Computed values

Formula & Symmetry & Case & Theory & Remark & Result \\
\hline
orthorhombic Zn$_3$Ga$_2$Si$_3$N$_8$ & Cmm2, No. 35 & Sb substitutional on Zn (Sb$_{\mathrm{Zn}}$) (4-fold site), substituted fraction x = 1/6 & r²SCAN+D3(BJ)-ATM & doubtful: the run may have ended in a false, metastable or unconverged electronic or spin state & net spin moment of the cell 0.000 μB; largest spin moment on one atom 0.000 μB \\
4Hb-TaSe$_2$ & P6$_3$/mmc, No. 194 & Sb substitutional on Se (Sb$_{\mathrm{Se}}$) (site 2 of 2), substituted fraction x = 1/32 & HSE06+D3(BJ) & doubtful: the cells may differ in a second way, such as a distortion that only some of them made, so their differences needn't come from the stated change & substitution energy 2.06 eV \\
Ca$_3$IrAl$_3$Si$_2$ & - & (10$\bar{1}$0) thin film, slab thickness of about 12 Å, surface indexed in the ordered cell & r²SCAN & - & work function 2.94 eV \\
rhombohedral ordered Cd$_{0.5}$Zn$_{0.5}$Se$_{0.75}$Te$_{0.25}$ & R3m, No. 160 & Cu substitutional on Cd (Cu$_{\mathrm{Cd}}$) (site 1 of 2), substituted fraction x = 1/8 & r²SCAN+D3(BJ) & doubtful: the moment doesn't fit the electron count, so bands are partly filled on this k-mesh & net spin moment of the cell 0.556 μB; largest spin moment on one atom 0.228 μB \\